Simulation summary

## Ca2Pd2Cu (space group Fdd2), (100) surface, 9.6 Å film
PBEsol results
work function Φ: 3.4 eV

## Rb3KCu2P2 (space group Pm), neutral Rb vacancy (site 2 of 3), 32-atom cell, from the pure elements
r2SCAN+rVV10 results
remark: doubtful: it includes the strain energy of another functional's geometry
formation enthalpy: 1.2 eV

## SrIr2In2 (space group I4/mmm), (100) surface, 9.0 Å film
LDA results
remark: doubtful: it includes the strain energy of another functional's geometry
surface energy σ: 1.3 J/m²

## Br5 Cs2 Nb1 S1 (space group I4mm, No. 107), neutral vacant Br site (site 1 of 2), simulation box of 36 atoms
optB86b-vdW results
remark: doubtful: the moment doesn't fit the electron count, so bands are partly filled on this k-mesh
computed max. energy gap near E$_F$: 1.439 eV
computed electronic gap between occupied and empty levels: 0.000 eV

## N1 Nb3 Si1 (space group Cmcm, No. 63), (110) facet, thickness t = 6.3 Å
HSE06 results
computed energy gap: 0.0 eV

## barium hexafluoroplumbate(IV) (BaPbF$_6$) (space group R$\bar{3}$, No. 148), (11$\bar{2}$0) facet, thickness t = 11.1 Å
PBEsol results
surface energy σ: 0.2 J/m²

## Cd2Zn2SeTe3 (space group P-4m2), Sb substituting for Te (next to 2 Cd and 2 Zn), 1 in 12
r2SCAN results
substitution energy: 1.6 eV

## trilayer nickelate La-438, Se substitutional on Ni (site 2 of 2), on 1 of 6 sublattice sites
r2SCAN results
electronic density of states near the Fermi level (within about 0.4 eV): 0.103 states/eV per atom
total spin magnetic moment of the cell: 4 Bohr magnetons
maximum local spin moment: 0.858 Bohr magnetons

## Ba3 La1 O4 (space group I4/mmm, No. 139), (100) facet, thickness t = 13.4 Å
PBEsol results
work function Φ: 2.2 eV

## Br6 Cs2 Mn1 (space group Fm$\bar{3}$m, No. 225), (110) facet, thickness t = 11.2 Å
BLYP results
net spin moment: 0.3 μ_B/atom

## O6 Sb1 Te1 Tl1 (space group P312, No. 149), (11$\bar{2}$0) facet, thickness t = 10.6 Å
r2SCAN results
mean nearest-neighbour (NN) spacing: 1.992 angstrom
distance between the top and bottom atomic planes of the slab: 10.61 angstrom
minimum nearest-neighbour distance: 1.792 angstrom

## SnGeSe3 (space group P21/c)
LDA results
remark: doubtful: it includes the strain energy of another functional's geometry
ΔE$_f$: -0.3 eV atom⁻¹